DFT results

* amorphous InZnO_x (In/Zn = 5/1), O atom (bonded to 3 In and 1 Zn; 3.08 Å from the defect) at an O vacancy holding two H (charge 0; as two H on metals; the missing O was bonded to 3 In; nearest metals In at 1.8 Å, In at 2.2 Å, In at 2.3 Å, In at 3.1 Å and In at 3.3 Å): r2SCAN meta-GGA (remark: not checked against measurements; a learned potential made the glass; includes a lasting rearrangement of the glass; with the core hole its sign may differ) initial-state O 1s core-level shift (CLS) from the mean O binding energy in the defect-free film 0.43 eV, change in the atom's initial-state O 1s binding energy on introducing the defect 0.11 eV
* sapphire (aluminium oxide), Al-site Pt, charge +2, spin 1/2, about C1 symmetry, nucleus: O with 3 Al at 1.91 to 2.10 Å and 1 Pt at 1.96 Å, 1.96 Å from the atom with the most spin: HSE06 hybrid DFT ¹⁷O A-tensor eigenvalue of smallest magnitude 2.25 MHz, oxygen-17 hyperfine interaction tensor eigenvalue with the middle absolute value 3.23 MHz, ¹⁷O HFC principal value A<sub>ii</sub> (greatest in magnitude) -13.8 MHz, A<sub>iso</sub>^core(¹⁷O) 3.57 MHz
* diamond-cubic Ge (space group Fd-3m), W on Ge's site, at the measured lattice, charge 0, spin 1, about Td symmetry, nucleus: W with 4 Ge at 2.48 Å, part of the defect and with the most spin: DD-PBE0 on HSE06 geometries spin density integrated over the atom's Voronoi cell 1.602 electrons
* amorphous In-Ga-Zn-O (In:Ga:Zn = 4:1:1), O atom (bonded to 1 In and 3 Zn; 2.94 Å from the defect) at an O vacancy (charge +2; the missing O was bonded to 2 In and 1 Zn; nearest metals In at 2.3 Å, Zn at 2.4 Å, In at 2.6 Å, Zn at 2.9 Å and In at 3.1 Å): r2SCAN meta-GGA (remark: not checked against measurements; a learned potential made the glass; without the cell's charged background, about 0.2 eV higher per unit of positive charge; with the core hole its sign may differ) initial-state O 1s core-level shift (CLS) from the mean O binding energy in the defect-free film 0.28 eV, change in the atom's initial-state O 1s binding energy on introducing the defect 0.38 eV
* reconstructed α-cristobalite SiO<sub>2</sub>(101) with NH<sub>2</sub>, after adsorbing 4.9 HCl per nm², 1.63 nm² slab cell: r2SCAN+rVV10 (remark: the surface is metastable, as it has a lower form) shift of the vacuum level from the unmodified surface, relative to the potential deep in the slab 2.29 eV
* MgO (space group Fm-3m), Ga on Mg's site next to Ti on Mg's site, in its lowest form at each charge: DD-r2SCAN (remark: the supercell may bias an open shell's anisotropy; not checked against measurements) lowest principal value of the force dipole tensor at defect charge q = +1, Fermi level at the top of the valence band (positive when it dilates the crystal) 3.1 eV, middle principal elastic dipole moment at charge +1, Fermi level at VBM (sign convention: positive expands the crystal) 3.3 eV, maximum eigenvalue of the elastic dipole tensor P<sub>ij</sub> for q = +1 and E<sub>F</sub> = E<sub>VBM</sub> (positive = expansive) 5.3 eV
* m-zirconium oxide, Al–Sr defect pair (Al<sub>Zr</sub>–Sr<sub>Zr</sub>), charge -3, atom: Sr with 7 O at 2.30 to 2.57 Å, part of the defect: r2SCAN ΔSCF (remark: such values missed their lab check, which had only other elements) Sr 3d binding energy minus that of strontium substituting for zirconium in charge state -2 0.22 eV, initial-state Sr 3d binding-energy shift with respect to the Sr_Zr defect with charge -2 0.19 eV, final-state contribution to the Sr 3d core-level shift relative to Sr on the Zr site in charge state -2 0.03 eV
* moly disilicide (space group I4/mmm, tetragonal), Mo-rich by 0.2 at.%: RPBE + transition-state theory with r2SCAN vibrations (remark: the same calculation in r2SCAN missed its lab check on diffusion in compounds; a lower path may exist; may not be converged with the cell's size) local Arrhenius slope −k<sub>B</sub> ∂ln D/∂(1/T) at 300 °C for net-transport, non-tracer D of Mo along c 2.92 eV, lg D of Mo parallel to c at 100 °C, mass-transport diffusivity rather than tracer diffusivity, D in cm² s⁻¹ -43.2, lg D of Mo parallel to c at 300 °C, mass-transport diffusivity rather than tracer diffusivity, D in cm² s⁻¹ -29.4, lg D of Mo parallel to c at 400 °C, mass-transport diffusivity rather than tracer diffusivity, D in cm² s⁻¹ -25.6
* unsupported (0001)-oriented slab of 8 cation layers from the P-3m1 hexagonal polymorph of La<sub>2</sub>O<sub>3</sub>, pristine surface, indexed using lattice parameters 3.9, 3.9 and 6.1 Å: r2SCAN+rVV10 (remark: the same calculation in HSE06 missed its lab check; the k-mesh can miss a band edge) mean bulk-based ionization potential (IP) of the top and bottom surfaces 5.66 eV
* clean (100) surface of ZrN, etch step ClF3(g) → Cl (on 1 Zr) + 3 F (each on 1 Zr) (ClF3 breaking its Cl-F bond), 1.36 nm² slab cell: r2SCAN+rVV10 (remark: not checked against measurements) ΔE<sub>rxn</sub> (separated reactants → product) -16.43 eV
* ordered Hf<sub>0.5</sub>Zr<sub>0.5</sub>O<sub>2</sub> (space group Pc, monoclinic), La–W defect pair (La<sub>Zr</sub>–W<sub>Hf</sub>), polar orthorhombic phase, Hf and Zr in alternate (001) planes, charge -2, spin 3/2, about C1 symmetry, nucleus: Zr with 7 O at 2.05 to 2.22 Å, 3.48 Å from the atom with the most spin: DD-PBE0 on HSE06 geometries (remark: not checked against measurements) ⁹¹Zr nuclear quadrupole coupling constant (NQCC) 30.0 MHz
* zinc-blende gallium(III) phosphide (space group F-43m, cubic), P vacancy, net spin moment: 1 μB for charge +2, 0 μB for charge +1: r2SCAN + one-dimensional multiphonon theory with HSE06 coupling (remark: one charge is never the lowest (negative U); one charge would lose its carrier to a band; such values missed their lab check badly, and real capture can be far faster) direct NMP hole capture cross section, 300 K, charge state +1 1.5e-21 cm²
* HfSiO4 (space group I41/amd), F on O's site next to interstitial H, charge -1, spin 1/2, about C1 symmetry, nucleus: H with 1 Si at 1.47 Å, part of the defect, 2.63 Å from the atom with the most spin: r2SCAN on HSE06 geometries (remark: this charge is never the stable one) A<sub>iso</sub>(¹H) -15.0 MHz, T(¹H) (A∥ = A<sub>iso</sub> + 2T) 7.33 MHz, spin density integrated over the atom's Voronoi cell 0.072 electrons
* bixbyite In2O3 (space group Ia-3), Hg on In's site, charge 0, spin 1/2, on the In site with 6 O at a mean 2.19 Å, about C2 symmetry, nucleus: In with 6 O at 2.12 to 2.23 Å, 2.23 Å from the atom with the most spin, mean of 2 alike: DD-PBE0 on HSE06 geometries (remark: the isotropic part lacks core polarization) A<sub>iso</sub>(¹¹⁵In) -60.5 MHz, anisotropic ¹¹⁵In hyperfine interaction constant b (A∥ = a + 2b) -0.60 MHz
* wurtzite gallium(III) nitride, Be–In defect pair (Be<sub>Ga</sub>–In<sub>Ga</sub>), charge 0, spin 1/2, about C1 symmetry, nucleus: Ga with 4 N at 1.93 to 1.95 Å, 1.94 Å from the atom with the most spin: DD-PBE0 on HSE06 geometries (remark: the isotropic part lacks core polarization) ⁶⁹Ga isotropic hyperfine coupling -92.4 MHz, Ga-69 dipolar hyperfine constant A<sub>dip</sub> (A∥ = A<sub>iso</sub> + 2A_dip) -0.82 MHz
* (0001) surface of LaF<sub>3</sub>, ligand transfer F* + HI → I* + HF, which hands I to a top La atom (originally bonded to 9 F), 1.33 nm² slab cell: HSE06-D3(BJ)//r2SCAN+rVV10 (remark: not checked against measurements; other bonds change too) ΔE (most strongly bound state found → separated products) 0.59 eV